First-principles data

When Li2MgO4Ti [No. 139] is calculated with HSE06, the calculated band gap is 2.9 eV. We ran HSE06 on TiO2 (titanium(IV) oxide) [No. 74] and found that its calculated band gap is 4.6 eV. In experiments on TiO2 (phase not stated), the band gap is 3.05 eV (at T above 800 K).